Calculated properties

We ran DFT-PBEsol on PtCoTi2Zr2 [C2/m, no. 12] (+2% (100) biaxial strain) and found that its longest Co–neighbour distance in the first coordination sphere is 2.689 angstrom and its strain perpendicular to the (100) plane is -2.005 %.